DFT results

Task: estimate the hybrid DFT (HSE06) result for amorphous In-Ga-Zn oxide (In:Ga:Zn = 2:1:2) (remark: a learned potential made the glass).
Answer: fraction of the highest occupied orbital localized on In 2 %, fraction of the highest occupied orbital localized on Ga 1 %, fraction of the highest occupied orbital localized on Zn 13 % and fraction of the highest occupied orbital localized on O 85 %

Q: What does hybrid DFT (HSE06) give for amorphous In-Ga-Zn oxide (In:Ga:Zn = 2:2:1) (remark: a learned potential made the glass)?
A: The fraction of the highest occupied orbital localized on In is 2 %, the fraction of the highest occupied orbital localized on Ga is 1 %, the fraction of the highest occupied orbital localized on Zn is 10 % and the fraction of the highest occupied orbital localized on O is 86 %.